Computed values

[r2SCAN with spin-orbit coupling] CdInAsS (R3m): share of Rashba's pattern in the conduction edge's spins in r2SCAN = 100 %, share of the conduction edge's spins on one axis in r2SCAN = 50 %, overall share of the conduction edge's spins on one axis in r2SCAN = 50 %, valley splitting of the valence edge in r2SCAN = 0.000 meV
[r2SCAN with spin-orbit coupling] chalcopyrite CaGeN₂: share of Rashba's pattern in the conduction edge's spins in r2SCAN = 0.00 %, valley splitting of the valence edge in r2SCAN = 0.000 meV
[r2SCAN with spin-orbit coupling] wurtz-stannite GaCd₂AgS₄: share of Rashba's pattern in the conduction edge's spins in r2SCAN = 0.00 %, valley splitting of the valence edge in r2SCAN = 0.000 meV
[r2SCAN with spin-orbit coupling] CaMg2Bi2 (P-3m1): share of Rashba's pattern in the conduction edge's spins in r2SCAN = 0.00 %, valley splitting of the valence edge in r2SCAN = 0.000 meV
[r2SCAN with spin-orbit coupling] LuTlTe₂ (R-3m): share of Rashba's pattern in the conduction edge's spins in r2SCAN = 0.00 %, valley splitting of the valence edge in r2SCAN = 0.000 meV